Calculated properties

Q: What does r²SCAN give for BaAg$_2$HfF$_8$ (P2/m)?
A: The gap slope with pressure is 3.4 meV/GPa, the calculated gap slope with log volume is -0.12 eV, the calculated least direct gap slope with log volume is -0.15 eV and the hydrostatic bulk modulus is 34.3 GPa.

Task: estimate the r2SCAN+U result for CoMnO3 (R-3).
Answer: gap slope with pressure 6.8 meV/GPa, calculated gap slope with log volume -1.30 eV, calculated least direct gap slope with log volume -1.28 eV, log moment slope with log volume 0.42 and hydrostatic bulk modulus 193 GPa

Task: estimate the r²SCAN result for Zn$_3$P$_2$S$_8$ (P-4n2).
Answer: gap slope with pressure -39.6 meV/GPa, calculated gap slope with log volume 1.58 eV, calculated least direct gap slope with log volume 1.58 eV and hydrostatic bulk modulus 40.0 GPa

Q: What does r2SCAN+rVV10 give for KLiCu$_2$Cl$_4$ (I222)?
A: The gap slope with pressure is -127 meV/GPa, the calculated gap slope with log volume is 2.19 eV, the calculated least direct gap slope with log volume is 0.60 eV and the hydrostatic bulk modulus is 17.3 GPa.

Task: estimate the r²SCAN result for AgPd(SO$_4$)$_2$ (P-1).
Answer: gap slope with pressure -38.2 meV/GPa, calculated gap slope with log volume 1.55 eV, calculated least direct gap slope with log volume 1.20 eV, log moment slope with log volume -0.01 and hydrostatic bulk modulus 40.6 GPa

Task: estimate the r²SCAN result for TiRuAl$_2$ (F-43m).
Answer: gap slope with pressure 10.7 meV/GPa, calculated gap slope with log volume -1.86 eV, calculated least direct gap slope with log volume -1.86 eV and hydrostatic bulk modulus 174 GPa

Q: What does r²SCAN give for Sr$_6$Rh$_5$O$_{15}$ (R32)?
A: The gap slope with pressure is 11.4 meV/GPa, the calculated gap slope with log volume is -1.10 eV, the calculated least direct gap slope with log volume is -1.21 eV, the log moment slope with log volume is 4.28 and the hydrostatic bulk modulus is 96.6 GPa.

Task: estimate the r2SCAN+rVV10 result for SiTe$_2$ (I-42d).
Answer: gap slope with pressure -189 meV/GPa, calculated gap slope with log volume 3.77 eV and hydrostatic bulk modulus 20.0 GPa